{"formula": "NiCo₃Ti₂Ge₄", "sg": "C222", "xc": "LDA", "remark": "doubtful: it includes the strain energy of another functional's geometry", "ΔE_f [eV per atom]": -0.34}
{"formula": "Rb2CdPb", "sg": "Cmcm", "xc": "HSE06", "ΔE_f [eV per atom]": -0.19}